DFT results

- H-passivated Si(111) (initially one H per top-layer Si) with HF added at a coverage of 0.9 nm⁻², recoil ejection of H from the surface, one trajectory with 3.647 eV imparted along the outward normal to H lying 0.69 Å below the uppermost atom and held to the surface by 1 H-Si bond, 1.15 nm² surface cell at 0 K: r²SCAN molecular dynamics backward pull on the H atom 2.15 fs into the trajectory 2.87 eV/Å, backward pull on the H atom 4.97 fs into the trajectory 2.40 eV/Å, backward pull on the H atom 9.24 fs into the trajectory 0.79 eV/Å, backward pull on the H atom 15.44 fs into the trajectory 0.31 eV/Å, backward pull on the H atom 23.7 fs into the trajectory 0.11 eV/Å, backward pull on the H atom 34.2 fs into the trajectory 0.04 eV/Å